r2SCAN run on Co3Ni [No. 194], at 8 GPa finished: magnetic moment = 1.5 μB per atom